First-principles data

* TiTa<sub>3</sub>B<sub>4</sub>(010) slab (Pmm2), TiTaB<sub>2</sub> termination above Ta<sub>2</sub>B<sub>2</sub>: DFT-r2SCAN work function φ 4.0 eV
* monoclinic ZrO2 (P21/c), Ca on Zr's site next to Nb on Zr's site: PBE0 (remark: the host may rearrange around Ca_Zr–Nb_Zr(+1); the host may rearrange around Ca_Zr(0)) pair binding energy ((Ca<sub>Zr</sub>–Nb<sub>Zr</sub>)<sup>•</sup> from Ca<sub>Zr</sub><sup>×</sup> + Nb<sub>Zr</sub><sup>•</sup>, > 0 is attractive) 0.19 eV
* Mg<sub>2</sub>ZnTe<sub>3</sub> (Cc), zinc antisite on the tellurium site (Zn<sub>Te</sub>), site 4a at 0.38 0.08 0.14, in the growth that favours it most: r²SCAN+rVV10 with HSE06 band edges formation energy (E<sub>F</sub> = E<sub>g</sub>/2) 2.96 eV
* Ba<sub>2</sub>GaGeN(001) slab (P2<sub>1</sub>/m), Ba termination above Ge: r²SCAN+rVV10 surface formation energy 0.7 J/m2
* Zr<sub>8</sub>Co<sub>2</sub>IrCu(010) slab (C222), 4 Zr termination above 2 Zr: DFT-r2SCAN work function φ 3.5 eV
* YBS<sub>3</sub>O<sub>12</sub> (C2/c), interstitial oxygen (O<sub>i</sub>), in the growth that favours it most: r²SCAN with HSE06 band edges formation energy (E<sub>F</sub> = E<sub>g</sub>/2) 3.59 eV
* Sr<sub>3</sub>MoO<sub>6</sub>(21-34) slab (R-3), Sr termination above SrO<sub>6</sub>, Sr and 2 Mo: DFT-r2SCAN vertical relaxation of surface strontium (negative towards the centre of the slab) -0.23 angstrom
* YPtGa (Pnma): DFT-r2SCAN theoretical band gap 0.0 eV